First-principles data

Calculations on the gas-phase protolysis Cu(iPr-amd) + HCOOH → Cu(HCOO) + HiPr-amd (HiPr-amd: N,N'-diisopropylacetamidine, iPr-amd: N,N'-diisopropylacetamidinate) with ωB97M-V//ωB97X-D3(BJ) (remark: this method missed its lab check on transition metals' reaction enthalpies) yield a reaction Gibbs energy ΔrG at 400 °C and 1 bar of -38.6 kJ mol⁻¹.